an extra K atom in organosilicate glass (SiCOH) with one methyl group to each Si, charge +1, Fermi level at mid-gap, mean over cells' lowest sites
functional: DD-PBE0 on r2SCAN geometries
remark: not checked against measurements; the glass is a bond-switching model
solution energy relative to an isolated K atom: -2.57 eV

free-standing HfO₂ slab (parent phase: tetragonal P42/nmc, orientation: (101), cation layers: 5), indexed on a 3.6 × 3.6 × 5.2 Å cell, with 1 × (O added as a peroxide) on each face per 45 Å² cell
functional: one-shot HSE06 on r2SCAN+rVV10 orbitals and geometries
remark: not checked against measurements; the k-mesh can miss a band edge
E_vac − E_CBM(bulk) averaged over both faces: 2.64 eV

Co segregated at the Σ9 (114)[1-10] symmetric tilt grain boundary in fcc Cu, one solute atom per 1.08 nm²
functional: RPBE
remark: only its sign in r2SCAN was checked against measurements
ΔW_sep per solute atom (Rice-Wang), solute at the most stable site of either fracture surface, negative for embrittlement: 0.13 eV

amorphous HfSiO4, reaction Hf-O + HCl → Hf-Cl + H-O of one molecule with one Hf-O bond, at one 2.16 Å bond picked as typical, with the attacked Hf bonded to 7 O, and the leaving O to 1 Si and 2 Hf at angles of 91° and 137° to the bond, at the transition state
functional: r2SCAN+rVV10
remark: a learned potential made the glass; the attacked bond doesn't fully break
q_Bader(attacked Hf): 2.63 e
Bader effective charge of the departing O atom: -1.45 e
QTAIM charge of the molecule's Cl atom: -0.57 e
Bader charge on the transferred H atom: 0.51 e

gas-phase dissociative ionization e⁻ + SnH2(NMe2)2 → SnH(NMe2)2 + H⁺ + 2 e⁻
functional: r2SCAN-D4//ωB97X-D3(BJ)
remark: not checked against measurements
Eth (thermochemical, 0 K): 16.30 eV

β-Si₃N₄ in P6₃/m, Fe_Si, charge -1, spin 5/2, about Cs symmetry, nucleus: Si with 4 N at 1.69 to 1.75 Å, 3.11 Å from the atom with the most spin, mean of 2 alike
functional: r2SCAN on HSE06 geometries
site spin magnetisation (Voronoi-cell integration): 0.016 electrons

H-terminated InN(0001)-(2×2) with N adatoms, reaction Mg(C5H5)2(g) + H* → MgC5H5* + C5H6(g) (exchange with a surface group; the molecule's C atom bonds to the surface group's H atom, and the rest of the molecule stays on the surface) at a surface N adatom, 1.30 nm² cell
functional: r2SCAN+rVV10
remark: the saddle covers only a later part of the step
d(C–H) at the TS (bond formed): 1.28 Å
length of the shortest of 5 scissile Mg–C bonds in the TS geometry: 2.42 Å
length of the longest of 5 scissile Mg–C bonds in the TS geometry: 3.64 Å
d(N–H) at the TS (bond cleaved): 1.61 Å
lower bound on ν_imag at the transition state: 742 1/cm

1 ML H(fcc)/Ru(0001), O atom (bonded to 2 O, and to Ru of the surface) of intact adsorbed O3, coverage 0.99 per nm²
functional: PBEsol ΔSCF on r2SCAN+rVV10 geometries
remark: at best metastable, as a reacted form is lower; a bond of the surface opens
O 1s core-electron binding energy (CEBE) from EF on a scale anchored to one measured line: 533.30 eV

initially bare wurtzite ZnO(10-10), after replacing 6.0 O per nm² by 2 Br each, 1.34 nm² cell
functional: HSE06//r2SCAN+rVV10
E_VBM − E_vac of the slab: -6.91 eV
LUMO energy of the slab with respect to the vacuum level: -5.45 eV

amorphous In-Ga-Zn oxide (In:Ga:Zn = 5:1:6), Zn atom (bonded to 4 O at 1.86 to 2.19 Å), defect-free, quenched sample 1
functional: r2SCAN with semicore states
remark: such values missed their lab check; a learned potential made the glass
⁶⁷Zn NMR quadrupolar coupling parameter C_Q: 38.1 MHz

SiO₂, O PKA, α-quartz structure, bonded to 2 Si, 180-atom cell at 0 K, kicked about 3° off [11-20], 22° from pointing at a bonded neighbour, on a line that passes 0.3 Å from the O atom 4.9 Å ahead, one trajectory after a recoil of 39.1 eV
functional: r2SCAN molecular dynamics
ΔE_pot at 2.59 fs (relative to the pristine crystal): 10.80 eV
ΔE_pot at 3.66 fs (relative to the pristine crystal): 18.55 eV
ΔE_pot at 5.53 fs (relative to the pristine crystal): 12.64 eV
ΔE_pot at 8.81 fs (relative to the pristine crystal): 8.84 eV
ΔE_pot at 13 fs (relative to the pristine crystal): 12.24 eV
ΔE_pot at 18.38 fs (relative to the pristine crystal): 13.47 eV

reconstructed fluorinated rutile TiO₂(110) surface with terminal and bridging F, after adsorption of 5.2 HF/nm², 1.15 nm² cell
functional: r2SCAN+rVV10
remark: a rebuilt layer, which a real surface needn't reach; sensitive to the slab's thickness
HOMO level of the slab's upper half relative to vacuum: -8.93 eV
LUMO level of the upper half of the slab relative to vacuum: -5.94 eV

amorphous Ga-Zn oxide (Ga:Zn = 5:1), H that isn't a hydroxyl's at an O vacancy holding one H (charge 0; with one electron trapped on metals)
functional: r²SCAN
remark: not checked against measurements; a learned potential made the glass; such forms are almost never the stable ones; some sites may ionize in a larger cell; some sites aren't minima in HSE06
average isotropic ¹H hyperfine coupling constant over 21 sites: 96 MHz
¹H hyperfine Fermi contact term (minimum over 21 sites): -1 MHz
maximum isotropic ¹H hyperfine coupling constant over 21 sites: 273 MHz
standard deviation (1σ) of the ¹H isotropic hyperfine coupling constant over 21 sites: 80 MHz
isotropic ¹H hyperfine coupling (mean over the 3 sites where it's bonded to 1 Ga): 42 MHz
isotropic ¹H hyperfine coupling (mean over the 13 sites where it's bonded to 2 Ga): 108 MHz

ScHCp2 adsorbed on Al/Sc-terminated Al3Sc(111)
functional: rev-vdW-DF2
adsorbate net charge from Bader charge analysis: -0.61 e
work function change upon adsorption at one adsorbate per 2.03 nm²: -0.41 eV
largest harmonic frequency of the adsorbed species: 3140 1/cm

first transition state in the aqueous cleavage of the Si-Si bond of SiHF2-SiH3 (a cluster model of silicon) by HF2⁻, 3 further explicit waters, etchant at 1 mol/L, associative path; at this point: Si-F forms
functional: B3LYP-D4/C-PCM
interatomic distance r(Si-Si) for the bond to the departing group: 2.329 Å
imaginary frequency magnitude: 73 1/cm
d(Si–F) of the forming bond: 2.287 Å
angle between the incoming and leaving groups at the reaction center: 78 degrees

clean W(110), bis(ethylbenzene)molybdenum adsorbed on a full inhibitor layer of aniline (bound by aniline → C6H6N* + ½ H2; 2.0 per nm²), less one molecule per cell,, 1.48 nm² cell
functional: r2SCAN+rVV10
nearest-neighbor distance from the molecule's C to surface W: 2.24 Å
nearest-neighbor distance from the molecule's Mo to surface W: 2.44 Å
height of the precursor Mo atom above the topmost heavy atom of the undisturbed layer: -0.4 Å
net Bader charge of the adsorbed molecule: -1.20 e

NiCp2 adsorbed on hydroxylated α-Al2O3(0001), with 15.3 bridging OH per nm², coverage 0.73 per nm², intact
functional: r2SCAN+rVV10
remark: not checked against measurements
adsorption energy (negative if bound): -0.75 eV

gaseous ReF4⁺, triplet, cation of: rhenium tetrafluoride
functional: ωB97X-D3(BJ)
zero-point energy: 0.229 eV
minimum harmonic frequency ω_min: 76 1/cm
harmonic wavenumber of the highest-frequency mode: 820 1/cm

dissociative electron ionisation of an isolated AsH₂Cl molecule giving neutral AsH₂, Cl⁺ and 2 outgoing electrons
functional: PBE0-D3(BJ)//ωB97X-D3(BJ)
remark: not checked against measurements
Eth (thermochemical, 0 K): 16.11 eV

cation–anion codoped Pca2₁ HfO₂ (Ta on 6.25% of cation sites, N on 3.12% of anion sites), stress-free, one quasi-random Hf30Ta2O62N2 cell
functional: r2SCAN+rVV10
mean net Bader charge of Ta: 2.96 e
mean net Bader charge of Hf: 2.73 e
mean net Bader charge of O: -1.36 e
mean net Bader charge of N: -1.66 e

V_O–F complex near the a-Al₂O₃/a-InGaZn₄O₇ interface, 1.9 Å into the amorphous Al2O3 from interface 1
functional: r²SCAN
remark: one site in one model; a lower structure may be missing; not checked against measurements
reaction energy of passivation with F₂ as the atomic reservoir, EF at midgap of amorphous InGaZn₄O₇ (negative if exothermic): -3.59 eV
energy change on passivation from HF, evolving 1/2 H₂, with the Fermi level at midgap of amorphous InGaZn₄O₇ (exothermic < 0): -0.77 eV

VSi₂(11-21) in P6₂22, outer planes as cut: VSi2/Si/VSi/VSi2 at depths of 0.0/1.4/1.5/1.8 Å
functional: optB88-vdW//rev-vdW-DF2
remark: not checked against measurements
surface energy γ: 2.5 J/m^2

clean Ru(0001) vs. amorphous SiO₂ with 4.1 OH/nm², initial uptake of MoCl5 after the inhibitor acetic acid (100 Pa; a full layer wherever it stays), precursor at 10 Pa
functional: transition-state theory on r2SCAN+rVV10 (no better than guessing on published processes)
remark: this method missed its lab check on sticking probabilities; first steps on ideal surfaces, not a film's selectivity; one patch of a glass that a learned potential made; the limits are for a further step that takes 1 s or no time; the slab has a lower form; this approach missed its lab check on selectivity; uptake on Ru(0001) is rough
lower limit of log10 of the uptake-rate ratio Ru(0001)/SiO₂ at 250 °C: -3.9
upper estimate of log10 of the uptake rate on Ru(0001) relative to SiO₂ at 250 °C: 17.7

amorphous InGaZnO₄ cooled from the melt at 270 K/ps, In atom (bonded to 5 O; 2.84 Å from the defect) at an O vacancy holding one H (charge +1; as H on metal; the missing O was bonded to 2 In, 1 Ga and 1 Zn; nearest metals Ga at 1.8 Å, Zn at 2.2 Å, In at 2.6 Å, In at 2.8 Å and Ga at 3.3 Å)
functional: HSE06 on r2SCAN geometries
remark: such values missed their lab check, which had only other elements; a learned potential made the glass
C_Q(¹¹⁵In): -338 MHz